Simulation summary

At the HSE06 ΔSCF on r2SCAN+rVV10 geometries level, a C atom (in C3H7Cl2Si; bonded to 2 H and 2 C) of reacted Si(nPr)Cl3 (split into C3H7Cl2Si (on O) and Cl (on Si)) on dehydrated amorphous SiO2 with strained, exposed Si sites and 1.4 free OH/nm² (areal coverage of 0.69 per square nanometer) (remark: not checked against measurements; one small patch, and a learned potential made the glass; the surface is metastable, as it has a lower form; other products may be lower) shows a core-level C 1s binding-energy shift (relative to C bonded to 2 H and 2 C in gaseous Si(nPr)Cl3) of -0.37 eV.
At the DFT (r2SCAN) level, an O atom (bonded to 2 In and 1 Ga at 1.88 to 2.24 Å) in a-InGaZnO4 model prepared by cooling at 270 K/ps (defect-free, melt-quenched sample 1) (remark: such values missed their lab check; a learned potential made the glass; the sign means little, as η is near 1) shows an electric quadrupole coupling constant C_Q of the O-17 nucleus of -2.82 MHz and a η (EFG) of 0.98.
At the PBEsol on r2SCAN+rVV10 geometries level, an unsupported 2-cation-layer HfO2 (-111) slab cleaved from the monoclinic P21/c phase (after adsorption of 4 H2O per 44 Å² on each of the two surfaces) (remark: not checked against measurements) shows an energy with respect to the bulk monoclinic (P21/c) phase and isolated H2O at 0 K of -349.1 meV per cation.
At the RPBE ΔSCF on r2SCAN+rVV10 geometries level, a Si atom (bonded to 2 Cl, and to 3 Ru of the surface) of intact adsorbed SiCl2 on bare Ru(0001) (coverage 0.99 per nm²) (remark: its lab check passed, but had no case like this; at best metastable, as a reacted form is lower) shows a binding energy of the Si 2p3/2 photoemission line (zero at the Fermi level, calibrated using one measured line) of 100.09 eV.